[HSE06 hybrid DFT] Pd8Zn2Sb [C2/m], (110) surface, 3.9 Å film (remark: doubtful): N(E) within ~0.2 eV of EF = 0.321 states/eV per atom
[r2SCAN meta-GGA] β-quartz GeO2 [P6222]: heat of formation = -1.7 eV atom⁻¹; vs measured: GeO2 (phase not stated): formation enthalpy -551 kJ/mol, or -1.9 eV/atom (298 K)
[DFT (PBEsol)] BaLi2SSiTe3 [Cm]: K0 = 29 GPa
[WC] Al2CuGaIr2Ti3 [Amm2]: N(E) within ~0.4 eV of EF = 0.523 states/eV per atom
[rev-vdW-DF2] RuNi8 [I4/mmm]: net spin moment = 0.6 μ_B/atom
[DFT (PBEsol)] AsB5N4 [Imm2], boron-site cadmium (CdB) (next to 4 N), site fraction 1/25: N(E) within ~0.4 eV of EF = 0.035 states/eV per atom
[optPBE-vdW] Zr2TiN2 (zirconium titanium nitride) [C2/m]: N(E) within ~0.4 eV of EF = 0.454 states/eV per atom
[MN15] Al4As5Ga4Sb3 [P3m1], gallium-site zinc (ZnGa) (site 2 of 4), site fraction 1/12 (remark: doubtful): total spin moment ms of the cell = 0.000 μB, largest atomic spin magnetic moment = 0.000 μB
[DFT-LDA] Pt-Co-Ni-Al compound Pt2Co3Ni2Al7 [P2/m] (remark: doubtful: it includes the strain energy of another functional's geometry): heat of formation = -0.7 eV atom⁻¹
[MS-PBEl] PaO2 [Fm-3m], (111) surface, 12.5 Å film: work function = 2.3 eV
[HSE12s] Bi2GeS2Te2 [R3m]: theoretical VBM–CBM gap = 1.2 eV
[DFT (PBEsol)] Sn3Ge5 [P-43m]: theoretical VBM–CBM gap = 0.0 eV
[PET-OMAD-S (machine-learned potential)] Y-V-Ir-Rh compound Y2VIrRh2 [C2/m]: V/N = 17 Å3/atom
[r2SCAN meta-GGA] Sr2ZnNBi [P21/m], (010) surface, 6.3 Å film (remark: doubtful): E_vac − E_VBM = 3.7 eV
[r2SCAN meta-GGA] Cr-Ir-Rh compound Cr6IrRh [Pm-3]: V/N = 12 Å3/atom
[DFT (PBEsol)] HfSe3 (hafnium selenide), isolated sheet: E_vac − E_VBM = 5.2 eV